DFT results

r²SCAN gives fluorite-type lutetium dihydride a crystal density of 9.45 g/cm³, an energy above the lowest-energy combination of other phases of -27 meV per atom, a cohesive energy of 3.76 eV per atom and a Fermi-level density of states of 0.18 per eV per atom. As measured, LuH2 (Fm-3m) has a density of 9.22 g/cm³ (fluorite).